DFT results

bare Rh(111), MoCl5 adsorbed on a full inhibitor layer of (dimethylamino)trimethylsilane (bound by SiMe3(NMe2) → SiC5H14N* + ½ H2; 2.0 per nm²), less one molecule per cell,, 0.99 nm² cell | transition-state theory on optB88-vdW//r2SCAN+rVV10 (remark: not checked against measurements; its electronic state is in doubt; r2SCAN+rVV10's magnetism here may be an artefact; with estimated vibrations) | Arrhenius activation energy of molecular desorption at 400 °C: 3.70 eV | decadic logarithm of the molecular desorption rate constant in s⁻¹ at 250 °C: -17.3 | decadic logarithm of the molecular desorption rate constant in s⁻¹ at 400 °C: -9.3 | decadic logarithm of the molecular desorption rate constant in s⁻¹ at 550 °C: -4.3
bare W(110), reaction C2H5S* → C2H5* + S* at a full inhibitor layer of diethyl sulfide (bound by Et2S → C2H5S* + C2H5*; 2.7 per nm²), 1.48 nm² cell | transition-state theory on rev-vdW-DF2//r2SCAN+rVV10 (remark: r2SCAN+rVV10 missed its lab check on layers' densities and losses; the loss may only thin the layer; the product can fall back, so it assumes a further step that takes 1 s; the products may lie far above their lowest places; with estimated vibrations) | log10 of net reaction events per site per second at 150 °C, disregarding competing reactions: 10.1 | log10 of net reaction events per site per second at 250 °C, disregarding competing reactions: 8.2 | log10 of net reaction events per site per second at 350 °C, disregarding competing reactions: 6.9 | log10 of net reaction events per site per second at 450 °C, disregarding competing reactions: 5.9
pristine Ru(0001), reaction HfCp(NMe2)3 → Hf(C5H5)(NMe2)2* + NMe2* (HfCp(NMe2)3 = (cyclopentadienyl)tris(dimethylamido)hafnium) at a full inhibitor layer of octylphosphonic acid (bound by OctPO3H2 → PC8H18O3* + ½ H2; 5.7 per nm²), A = 1.57 nm² per cell | r2SCAN+rVV10 (remark: not checked against measurements; a surface atom is drawn up, over an unknown barrier; from a constrained structure, not a true saddle) | ΔE‡ relative to the separated reactants: 10.05 eV | activation barrier from the adsorbed state: 10.55 eV | shift of the transition-state energy by the inhibitor, inhibited less uninhibited surface, each at its best site: 12.53 eV
pristine (100) surface of TiN, reaction WCl5 → WCl4* + Cl* at a full inhibitor layer of aniline (bound by aniline → C6H6N* + ½ H2; 4.5 per nm²), cell footprint 1.78 nm², gas pressure set to 10 Pa | transition-state theory on rev-vdW-DF2//r2SCAN+rVV10 (remark: not checked against measurements; from a constrained structure, not a true saddle; its electronic state is in doubt; the adsorbed precursor is ionized, so this holds only at about one per cell; the top may be a constrained point on the way into the layer; with estimated vibrations) | Arrhenius activation energy E$_{a}$ with the adsorbed state as initial state, T = 400 °C: 1.64 eV | log₁₀ of the forward reaction rate per surface site (s⁻¹) at 400 °C, back reaction ignored: -9.0
a-MoO$_{3}$ surface (4.1 OH nm⁻²) representing the native oxide of molybdenum, reaction O-H* + Ru(EtCp)2 → O-Ru(EtCp)* + EtCpH (Ru(EtCp)2 = bis(ethylcyclopentadienyl)ruthenium) at a full inhibitor layer of ethanol (bound by EtOH + OH* → C2H5O* + H2O; 3.4 per nm²), less one molecule per cell,, A = 1.46 nm² per cell | r2SCAN+rVV10 (remark: not checked against measurements; one patch of a glass that a learned potential made) | E(adsorbed products) − E(separated reactants): -0.88 eV
distorted cubic TaN(100), bare, reaction HfCl4 → HfCl3* + Cl* at a full inhibitor layer of (dimethylamino)trimethylsilane (bound by SiMe3(NMe2) → SiC5H14N* + ½ H2; 1.9 per nm²), less one molecule per cell,, cell footprint 1.54 nm², gas pressure set to 10 Pa | transition-state theory on optB88-vdW//r2SCAN+rVV10 (remark: not checked against measurements; its electronic state is in doubt; the ideal slab's distortion is peculiar to this cell; with estimated vibrations) | Arrhenius activation energy E$_{a}$ with the adsorbed state as initial state, T = 250 °C: 0.56 eV | log10(k/s⁻¹) from the adsorbed state at 250 °C: 7.7 | log10 of the reverse rate constant in s⁻¹ at 250 °C: 7.5 | log₁₀ of the forward reaction rate per surface site (s⁻¹) at 250 °C, back reaction ignored: 4.1
α-cristobalite SiO$_{2}$(101) surface with 4.9 OCH$_{3}$ groups per nm², reaction Mo(CO)6 → Mo(CO)5* + CO, A = 1.63 nm² per cell | ωB97M-V//r2SCAN+rVV10 (remark: r2SCAN+rVV10 missed its lab check on barriers; a lower, reacted state exists) | activation barrier from the adsorbed state: 1.27 eV
amorphous Al$_{2}$O$_{3}$ at 7.2 OH·nm⁻² bearing the O-Co(C$_{5}$H$_{5}$)* species left when Cp2Co reacts with O-H* and gives off C5H6, reaction Co(C5H5)* + H2 → CoH(C5H5)* + H* (with that H on an atom that held the fragment), cell footprint 1.11 nm², gas pressure set to 10 Pa | transition-state theory on rev-vdW-DF2//r2SCAN+rVV10 (remark: not checked against measurements; includes a rearrangement of the surface; its electronic state is in doubt; one patch of a glass that a learned potential made; the precursor's own reaction is doubtful; the product can fall back, so it assumes a further step that takes 1 s; the product is barely a minimum; the reference surface isn't in its lowest form; the slab has a lower form; with estimated vibrations) | log10 of net reaction events per site per second at 150 °C, disregarding competing reactions: -15.6 | log10 of net reaction events per site per second at 250 °C, disregarding competing reactions: -15.0 | log10 of net reaction events per site per second at 350 °C, disregarding competing reactions: -14.5 | log10 of net reaction events per site per second at 450 °C, disregarding competing reactions: -14.2